r²SCAN+rVV10 gives an F atom (bonded to 2 Hf of the surface) of reacted WF6 (split into F5OW (with O from the slab, on Hf) and F (on Hf)) on bare, unpassivated (001) surface of the monoclinic polymorph of HfO2 (coverage 0.95 × 10¹⁴ cm⁻²) (remark: the surface is metastable, as it has a lower form; other products may be lower) a distance from F to the nearest surface Hf atom of 2.08 angstrom, a maximum bond length r_max(F–Hf_surf) of 2.16 angstrom and a vertical offset Δz from the highest non-H atom of the pre-adsorption surface of 0.1 angstrom.